Within PBEsol, TaZrC (P3m1) (keeping the TaVC lattice) is found to have an average DOS within approximately ±0.2 eV of the Fermi level of 0.591 states/eV per atom and a ⟨v_F⟩ of 4.089 10⁵ m/s.
Within PBEsol, B20 MnSi (P213) is found to have an average DOS within approximately ±0.2 eV of the Fermi level of 0.672 states/eV per atom, a spin polarization near E_F of -43.00 % and a largest on-site spin moment of 0.957 μ_B. As measured, it has an ordered moment of 0.4 μB (B20, for Mn, approximate, low-temperature helical phase).
Within PBE, Ta3Mn3Sb2 (Pmm2) (biaxially strained by -1.2% in the (010) plane) is found to have an average DOS within approximately ±0.2 eV of the Fermi level of 0.636 states/eV per atom, a spin polarization near E_F of 29.41 %, a largest on-site spin moment of 2.313 μ_B, an energy relative to the unstrained structure of 5.064 meV/atom and a ⟨σ_∥⟩ (tension positive) of -4.162 GPa.
niobium monoarsenide (Fm-3m) was studied in PBE, where its average DOS within approximately ±0.2 eV of the Fermi level equals 0.915 states/eV per atom and its ⟨v_F⟩ equals 5.306 10⁵ m/s.
ZrNiSi2 (Pmn21) (biaxially strained by -0.8% in the (001) plane) was studied in LDA, where its average DOS within approximately ±0.2 eV of the Fermi level equals 0.286 states/eV per atom, its energy relative to the unstrained structure equals 1.777 meV/atom and its ⟨σ_∥⟩ (tension positive) equals -2.546 GPa.
AlB4N3As2 (Cm) was studied in PBE, where its average DOS within approximately ±0.2 eV of the Fermi level equals 0.210 states/eV per atom.
La2AlInGeSi (Imm2) (uniaxial [100] strain of +1.5%, laterally clamped) was studied in LDA, where its average DOS within approximately ±0.2 eV of the Fermi level equals 0.239 states/eV per atom.
AgCd (Pm-3m) was studied in LDA, where its average DOS within approximately ±0.2 eV of the Fermi level equals 0.243 states/eV per atom and its ⟨v_F⟩ equals 14.77 10⁵ m/s.